{"compound": "orthorhombic NiPdCo2Fe4", "space_group": "Amm2", "method": "BLYP", "density of states within about 0.2 eV of the Fermi level [states/eV per atom]": 0.973, "spin polarisation near the Fermi level [%]": -67.73, "largest spin moment on one atom [μB]": 2.642}
{"compound": "Zr3Ta2AlC2", "space_group": "P3m1", "method": "SCAN", "density of states within about 0.2 eV of the Fermi level [states/eV per atom]": 0.614}
{"compound": "Ag4Au4Al", "space_group": "Cm", "system": "-1% biaxial strain in the (001) plane", "method": "HSE", "density of states within about 0.2 eV of the Fermi level [states/eV per atom]": 0.243, "energy relative to the unstrained cell [meV/atom]": 1.175, "mean in-plane stress, positive in tension [GPa]": -0.864}
{"compound": "orthorhombic NiNb3W2", "space_group": "Pmmm", "system": "in the W2Mo3Ni lattice", "method": "r2SCAN-L", "density of states within about 0.2 eV of the Fermi level [states/eV per atom]": 0.875}
{"compound": "orthorhombic Ta3Hf3Si4", "space_group": "Amm2", "system": "in the Ti3Ta3Si4 lattice", "method": "r²SCAN", "density of states within about 0.2 eV of the Fermi level [states/eV per atom]": 0.259}
{"compound": "Mg4CuGa", "space_group": "I422", "system": "+1.6% biaxial strain in the (110) plane", "method": "HSE", "density of states within about 0.2 eV of the Fermi level [states/eV per atom]": 0.298}
{"compound": "cubic GaTi3C", "space_group": "Pm-3m", "system": "-3% (001) biaxial strain", "method": "GGA-PBEsol", "density of states within about 0.2 eV of the Fermi level [states/eV per atom]": 0.630, "energy relative to the unstrained cell [meV/atom]": 34.09, "mean in-plane stress, positive in tension [GPa]": -13.86}
{"compound": "hexagonal Ga2CoHf6", "space_group": "P-62m", "method": "OFR2", "density of states within about 0.2 eV of the Fermi level [states/eV per atom]": 1.065}